Computed values

r2SCAN run on Al2 Cu4 Y1 in I4/mmm, under biaxial strain of -1.2% in the (001) plane finished: a-axis length = 6.278 angstrom, unit cell dimension c = 5.135 angstrom, density = 6.516 g/cm3, average nearest-neighbour interatomic distance = 2.493 angstrom, shortest bond length from Cu to its first coordination sphere = 2.393 angstrom, largest Cu–ligand distance in the first coordination shell = 3.075 angstrom
PBEsol run on Ge2 O7 Pb1 Ti1 in C2 finished: formation enthalpy = -2.02 eV/atom
r2SCAN run on Bi1 O6 Pb2 Ta1 in P4/mmm finished: a-axis length = 4.236 angstrom, unit cell dimension c = 8.504 angstrom, density = 9.798 g/cm3, average nearest-neighbour interatomic distance = 2.229 angstrom, shortest bond length from Bi to its first coordination sphere = 2.118 angstrom, largest Bi–ligand distance in the first coordination shell = 2.326 angstrom
r2SCAN+D3(BJ) run on LiAsO2 in P21/m finished: formation enthalpy = -1.67 eV/atom
r2SCAN+rVV10 run on Ti6CuGa2 in P-62m finished: calculated E_gap = 0.00 eV
SCAN run on TiP-type HfAs in P63/mmc finished: 589 nm reflectivity = 53.97 %, refractive index at a wavelength of 589 nm = 2.834, imaginary refractive index (589 nm) = 3.151, refractive index at a wavelength of 193 nm = 2.098, imaginary refractive index (193 nm) = 2.505
PBEsol run on Ga2 Ge1 Ir4 Mg4 Si1 in I4mm finished: calculated E_gap = 0.00 eV
r2SCAN run on Ag1 Cu1 Pd4 Sn2 in P4/nmm finished: refractive index at a wavelength of 193 nm = 1.751, imaginary refractive index (193 nm) = 1.641
HSE06 run on Al1 Ga2 In1 Mn2 in Cm finished: calculated E_gap = 0.00 eV
HSE06 run on Cd1 Se4 Te1 Zn4 in R3m, under biaxial strain of +1% in the (0001) plane finished: calculated E_gap = 0.75 eV
r2SCAN+D3(BJ) run on Cd1 Mg2 O6 Sn3 in Cm finished: mh* (harmonic average over directions) = 0.824 m_e
SCAN run on Bi1 O4 Sc1 in Cmmm finished: formation enthalpy = -2.13 eV/atom
WC run on Al1 Cu1 Ni1 Rh1 in Pmmm (remark: doubtful: it includes the strain energy of another functional's geometry) finished: formation enthalpy = -0.45 eV/atom
PBEsol run on As1 Bi1 Co2 S2 in P21 (remark: without LO-TO splitting) finished: maximum zone-center phonon frequency (no LO-TO splitting) = 382 cm⁻¹
GW (G0W0 from PBE) run on Cs1 H1 in Pm-3m, under biaxial strain of +1% in the (111) plane finished: calculated E_gap = 4.43 eV; vs observed: Cs1 H1 (Fm-3m): band gap 4.4 eV (at zero pressure)
PBEsol run on Au1 P1 Ru1 in F-43m finished: lowest ω_opt(Γ) (< 0 if imaginary) = 182.5 cm⁻¹